With r2SCAN+rVV10 with HSE06 band edges, we obtain for SnO (001) [P4/nmm] covered by SrHCl (001) [P4/nmm] a valence band offset (SrHCl relative to SnO) of -2.31 eV and a conduction band offset (SrHCl relative to SnO) of 2.49 eV.

With r2SCAN+rVV10 with HSE06 band edges, we obtain for IrF3 (10-14) [R-3c] covered by ZrO2 (110) [Pca21] a valence band offset (ZrO2 relative to IrF3) of -1.54 eV and a conduction band offset (ZrO2 relative to IrF3) of 0.73 eV.